First-principles data

1. hydrogen-terminated silicon (111) surface with a single hydrogen atom on every outermost silicon atom, ordered monolayer of the alkyne C8H6 (Si-H* + R-C≡CH → Si-CH=CHR*, R = phenyl), coverage 5.21 molecules nm⁻², 2 per surface cell: optB88-vdW on rev-vdW-DF2 geometries (remark: not checked against measurements) ΔE$_{rxn}$ per molecule (vs uncoated surface + gas, negative if favourable) -2.44 eV
2. amorphous Si$_{36}$F$_8$O$_{68}$ representing fluorosilicate glass (SiOF) with 7 at.% F, reaction Si-F + HBr → Si-Br + HF of one molecule with one Si-F bond, at one 1.57 Å bond picked as typical, with the attacked Si bonded to 1 F and 3 O, and the leaving F to 1 Si, before the molecule comes: r2SCAN+rVV10 (remark: the glass is a bond-switching model) q$_{Bader}$(attacked Si) 3.28 e, Bader effective charge of the departing F atom -0.84 e
3. amorphous InGaZnO$_4$ bearing 6.9 OH per nm², with adsorbed SiH$_3$(NiPr$_2$), molecular adsorption, coverage 0.86 nm⁻²: r2SCAN+rVV10 (remark: one small patch, and a learned potential made the glass; the surface is metastable, as it has a lower form) length of the shortest O-H···N H-bond, measured from the surface H atom to the acceptor 1.78 Å, largest Si-N bond length change upon adsorption 0.046 Å, largest C-N bond length change upon adsorption 0.021 Å, largest Si-H bond length change upon adsorption -0.011 Å
4. reaction 4 Ru(acac)3(g) + 26 Al(CH3)2Cl(g) + 12 H2(g) → Ru4Al13(s) + 13 Al(CH3)Cl2(g) + 6 CH3CCC(CH3)O(g) + 6 CH3CHO(g) + 6 CH3CCH(g) + 39 CH3(g) + 12 H2O(g), acac: acetylacetonate: r2SCAN+rVV10//rev-vdW-DF2 (remark: this method missed its lab check, putting depositions too far uphill) electronic reaction energy ΔE$_r$ 79.27 eV, ΔG at 200 °C with each gas at 1 bar 46.26 eV, ΔG at 300 °C with each gas at 1 bar 40.02 eV, ΔG at 400 °C with each gas at 1 bar 33.86 eV
5. MoO(OH)Cl$_2$* → MoOCl$_2$* + OH* on Mo(111): optB88-vdW//rev-vdW-DF2 (remark: this method puts whole depositions too far uphill) reaction energy relative to isolated adsorbed species, without coadsorbate interactions -0.13 eV
6. amorphous Si3N4 with 4.3 NH2 and 4.3 NH per nm² versus amorphous SiO2 with 4.1 OH per nm², initial uptake of tricarbonyl(1,3-cyclohexadiene)ruthenium with no inhibitor, precursor at 10 Pa: transition-state theory on rev-vdW-DF2//r2SCAN+rVV10 (no better than guessing on published processes) (remark: this method missed its lab check on sticking probabilities; first steps on ideal surfaces, not a film's selectivity; one patch of a glass that a learned potential made; the limits are for a further step that takes 1 s or no time; the slab has a lower form; this approach missed its lab check on selectivity; uptake on SiO2 may be too low) lower limit of log10(uptake rate on Si$_3$N$_4$ / uptake rate on SiO$_2$) at 150 °C -11.1, lower limit of log10(uptake rate on Si$_3$N$_4$ / uptake rate on SiO$_2$) at 250 °C -8.8, lower limit of log10(uptake rate on Si$_3$N$_4$ / uptake rate on SiO$_2$) at 350 °C -7.2, upper end of the estimated range of log10 of the Si$_3$N$_4$-to-SiO$_2$ uptake rate ratio at 150 °C -1.7, upper end of the estimated range of log10 of the Si$_3$N$_4$-to-SiO$_2$ uptake rate ratio at 250 °C 0.6, upper end of the estimated range of log10 of the Si$_3$N$_4$-to-SiO$_2$ uptake rate ratio at 350 °C 0.4
7. the aqueous cleavage of the Si-O bond of Si(OSiH3)(OH)2-OSiH3 (a cluster model of SiO2) by NH3, 3 further explicit waters, etchant at 1 mol/L, an alternative to the lowest path found, associative path: ωB97M-V/C-PCM//B3LYP-D4 (remark: this method missed its lab check) Gibbs free energy barrier at 25 °C (largest rise from the reactants or any preceding minimum) 124.8 kJ/mol
8. amorphous SiO2 of ordinary density, built by bond switching, reaction Si-O + NH3 → Si-NH2 + H-O of one molecule with one Si-O bond, at one 1.61 Å bond picked as typical, with the attacked Si bonded to 4 O, and the leaving O to 2 Si at an angle of 132° to the bond: r2SCAN+rVV10 (remark: the glass is a bond-switching model) zero-point energy correction to the pre-reaction complex energy (relative to the free gas and the empty glass) 0.06 eV